DFT results

- Si28B6P4O75 model of BPSG with three B and two P for every 14 Si, reaction B-O + H2 → B-H + H-O of one molecule with one B-O bond, in the product state for a representative 1.37 Å B–O bond, attacked B coordinated by 3 O, leaving O by 1 B and 1 Si at 138° to the bond: r2SCAN+rVV10 (remark: the glass is a bond-switching model) QTAIM charge of the attacked B center 2.25 e, q_Bader(leaving O) -1.46 e, net Bader charge on the reacting molecule's attacking H -0.63 e, Bader effective charge of the H atom that undergoes transfer 0.66 e
- a-SiBCN (8 at.% H, Si28B24N54C8H10 supercell), reaction B-N + H2 → B-H + H-N of one molecule with one B-N bond, at one 1.4 Å bond picked as typical, with the attacked B bonded to 2 N and 1 C, and the leaving N to 1 H, 1 B and 1 Si at angles of 120° and 123° to the bond, before the molecule comes: r2SCAN+rVV10 (remark: the glass is a bond-switching model) QTAIM charge of the attacked B center 2.14 e, q_Bader(leaving N) -1.92 e
- borosilicate glass with four B to 15 Si (modelled as Si30B8O72), reaction B-O + H2O → B-OH + H-O of one molecule with one B-O bond, at one 1.36 Å bond picked for a low transition state, with the attacked B bonded to 3 O, and the leaving O to 1 B and 1 Si at an angle of 141° to the bond, with the molecule beside it, before it reacts: r2SCAN+rVV10 (remark: the glass is a bond-switching model) QTAIM charge of the attacked B center 2.45 e, q_Bader(leaving O) -1.64 e, net atomic charge of the molecule's O from Bader analysis -1.30 e, Bader effective charge of the H atom that undergoes transfer 0.66 e